Simulation summary

crystal & symmetry & theory & remark & result \\
\hline
RbGdP4O12 & P21/c & DFT-r2SCAN & - & avg. spin mag. moment per Gd (own + induced) 7 μB \\
CaPdScO$_4$ & C2/c & DFT-r2SCAN & With all its spins parallel, the crystal lies 111 meV per spin above this order in r2SCAN, which is far more than in the model. So its spins don't follow the model, and none of these values can be relied on & avg. spin mag. moment per Pd (own + induced) 0.75 μB \\
MnCr3(PO4)6 & P1 & r2SCAN+U & - & avg. spin mag. moment per Mn (own + induced) 2.6 μB \\
Co2MnSe4 & Fd-3m & DFT-r2SCAN & - & avg. spin mag. moment per Mn (own + induced) 4.87 μB \\
Fr$_3$TcO$_3$ & P2$_1$/m & r2SCAN+rVV10 & - & avg. spin mag. moment per Tc (own + induced) 2 μB \\
MoCrMn$_4$ & F$\bar{4}$3m & DFT-r2SCAN & - & avg. spin mag. moment per Cr (own + induced) 2.68 μB; avg. spin mag. moment per Mn (own + induced) 2.55 μB \\
Y3VO5(OH)3 & P21/m & r2SCAN+U & - & avg. spin mag. moment per V (own + induced) 1 μB \\
SrFeO$_2$Br & C2/m & DFT-r2SCAN & - & avg. spin mag. moment per Fe (own + induced) 4.79 μB \\
BaMgVF6 & P-31c & r2SCAN+U & - & avg. spin mag. moment per V (own + induced) 3 μB \\
ReB2-type manganese diboride & - & DFT-r2SCAN & With all its spins parallel, the crystal lies 11 meV per spin above this order in r2SCAN, which is far less than in the model. So its spins don't follow the model, and none of these values can be relied on & avg. spin mag. moment per Mn (own + induced) 0.45 μB \\
Ca$_2$CrNi$_3$P$_4$ & P$\bar{4}$m2 & DFT-r2SCAN & - & avg. spin mag. moment per Cr (own + induced) 2.64 μB \\
Zn$_4$FeSe$_5$ & Cm & DFT-r2SCAN & - & avg. spin mag. moment per Fe (own + induced) 3.88 μB \\
chromium tantalate (CrTaO$_4$) & P2$_1$/c & r2SCAN+U & - & avg. spin mag. moment per Cr (own + induced) 3 μB \\
TlMnVS3 & Cmcm & DFT-r2SCAN & - & avg. spin mag. moment per Mn (own + induced) 4.39 μB; avg. spin mag. moment per V (own + induced) 1.93 μB \\
Y$_2$Fe$_3$CoSi$_4$ & P$\bar{4}$m2 & DFT-r2SCAN & - & avg. spin mag. moment per Co (own + induced) 0.32 μB \\
V$_5$W$_4$Mn & P4/mmm & DFT-r2SCAN & - & avg. spin mag. moment per Mn (own + induced) 2.39 μB \\